formula & symmetry & theory & result \\
\hline
Al$_{10}$Ge$_2$NiZn & I4mm & DFT-PBEsol & density 4.04 g/cm^3; decomposition energy (negative if stable) 67 meV per atom; total DOS at the Fermi energy 0.35 per eV per atom \\
BC$_8$PSi$_8$ & P3m1 & r2SCAN+rVV10 & density 3.20 g/cm^3; decomposition energy (negative if stable) 36 meV per atom; cohesion energy 6.42 eV atom⁻¹ \\